First-principles data

Formula	Symmetry	Method	Remark	Energy of mixing from Sn and Si in the Fd-3m structure [meV/atom]
SnSi3	P-4m2	PBE	-	122.2
ordered Sn0.375Si0.625	P-43m, cubic	LAK	doubtful: it includes the strain energy of another functional's geometry	182.6